formula, symmetry, system, theory, remark, ionization energy [eV], experiment
AlAs, Pa-3, "(001) surface, 10.4 Å film", r²SCAN, -, 5.70, AlAs (F-43m): ionisation energy = 6 eV
Al2AsSb, R3m, "(11-20) face, d_slab = 6.3 Å", HSE, -, 5.47, -
TiSiO4, Cmmm, "(010) face, d_slab = 9.4 Å", HSE03, -, 8.19, -
rhombohedral BiAlO3, -, "(11-20) face, d_slab = 5.4 Å", r²SCAN, -, 5.27, -
PbAs2O6, P-31m, "(11-20) face, d_slab = 10.0 Å", HSE, -, 8.28, -
bismuth bromide (BiBr3), P-31m, "nanosheet, thickness of 2 layers", HSE03, -, 7.63, -
AsI3, P-31m, "nanosheet, thickness of 2 layers", PBE+D3(BJ), -, 6.07, -
Cd3Zn2S3Se2, R3m, "(11-20) surface, 6.1 Å film", r²SCAN, -, 6.04, -
In3P2As, P3m1, "(11-20) face, d_slab = 10.5 Å", HSE03, -, 5.38, -
PbSO3, -, sheet, HSEsol, -, 6.58, -
Bi2InSbTe6, Cm, "nanosheet, thickness of 2 layers", PBE+D3(BJ), doubtful, 4.81, -
4H diamond (C), P63/mmc, "(0001) surface, 4.1 Å film, hydrogen-capped", PBEsol+D3(BJ), -, 3.96, -
In2PSb, P3m1, "(11-20) face, d_slab = 6.6 Å", PW91, -, 4.93, -
indium gallium sulfide (InGaS2), -, nanosheet, GGA-PBEsol, doubtful, 6.37, -
GaAl4PSb4, R3m, "(11-20) face, d_slab = 8.5 Å", GGA-PBE, -, 4.75, -
wurtzite SiC, -, "(10-10) face, H-passivated thin film, t = 16.0 Å", PBE+D4, -, 4.94, -
Al3As2Sb, P3m1, "(11-20) face, d_slab = 6.2 Å", GGA-PBE, -, 5.04, -
Sn2SeS3, P-3m1, "nanosheet, thickness of 3 layers", PBE0@PBE, -, 7.29, -
Sn2GeSe6, P-31m, "nanosheet, 1-layer-thick film", LAK, -, 6.18, -
Sn3SeTe2, P-3m1, "(10-10) face, d_slab = 11.3 Å", r²SCAN, -, 4.34, -
tungsten sulfide (WS2), -, "neutral S monovacancy in a sheet, simulation box of 36 atoms", GGA-PBEsol, -, 5.77, -
sodium sulfide (Na2S), Fm-3m, "(110) face, d_slab = 15.8 Å", LDA, -, 4.83, -
trigonal Te, P3_121, "(0001) face, d_slab = 18.0 Å", GGA-PBEsol, -, 5.10, Te (P3121): ionisation energy = 4.9 eV (photoemission threshold)
Pb2SSe, P4/mmm, "(110) surface, 9.0 Å film", GGA-PBEsol, -, 4.36, -
tantalum oxide (Ta2O5), Cmmm, "(100) face, d_slab = 5.8 Å", GGA-PBEsol, -, 6.12, -
lithium aluminum tantalum oxide (Li4AlTaO6), Amm2, "(010) face, d_slab = 15.5 Å", GGA-PBEsol, -, 5.10, -
In2SeS, Pmn2_1, "(100) face, d_slab = 8.2 Å", GGA-PBE, -, 5.72, -
CaBiS2F, -, sheet, GGA-PBE, -, 5.03, -
Pb5Se2Te3, C2/m, "(010) face, d_slab = 12.6 Å", GGA-PBEsol, -, 4.51, -
1T-SnSe2, P-3m1, "nanosheet, thickness of 3 layers", r²SCAN+rVV10, -, 6.24, -
BN, F-43m, "(110) face, d_slab = 5.1 Å", GGA-PBE, -, 6.48, -
In2TeSe, Cm, "nanosheet, thickness of 2 layers", r²SCAN+D3(BJ), -, 5.55, -